Calculated properties

chalcopyrite As2MgSi, (100) biaxial strain, ε∥ = -4.5%, ε⊥ = 0 by DFT (LDA) -> elastic strain energy 44.84 meV atom⁻¹, mean in-plane stress σ∥ (positive = tensile) -7.544 GPa
Ag2SeSrTe [P3m1], +3% biaxial strain parallel to (10-10) by PET-OMAD-S (machine-learned potential) -> elastic strain energy 10.01 meV atom⁻¹, mean in-plane stress σ∥ (positive = tensile) 2.029 GPa
Ag-Cu-Bi compound AgCuBi [I4/mmm], +2.4% strain applied along the [100] axis by PET-MAD-S 1.6 (machine-learned potential) -> elastic strain energy 2.392 meV atom⁻¹, uniaxial stress (+ tensile, − compressive) 1.582 GPa
Cd-In compound Cd3In [Pm-3m], +1.6% biaxial strain parallel to (001) by SevenNet-l3i5 (machine-learned potential) -> elastic strain energy 0.481 meV atom⁻¹, mean in-plane stress σ∥ (positive = tensile) 0.208 GPa
A15 W, -0.5% strain applied along the [110] axis by DFT-PBEsol -> elastic strain energy 0.443 meV atom⁻¹, uniaxial stress (+ tensile, − compressive) -1.693 GPa
pyrite-type N2Si, (001) biaxial strain, ε∥ = +2.4%, ε⊥ = 0 by PET-OMAD-S+D3(BJ) (machine-learned potential) -> elastic strain energy 21.47 meV atom⁻¹, mean in-plane stress σ∥ (positive = tensile) 18.30 GPa
Ruddlesden-Popper Ba2ZrO4 [I4/mmm], +3% shear strain between [001] and [100] by DFT (r2SCAN) -> elastic strain energy 2.168 meV atom⁻¹, τ 1.357 GPa
MgPb5Se3Te3 [P3m1], (11-20) biaxial strain, ε∥ = -4.5%, ε⊥ = 0 by hybrid DFT (HSE06) (remark: doubtful: two programs disagree under PBEsol) -> elastic strain energy 48.09 meV atom⁻¹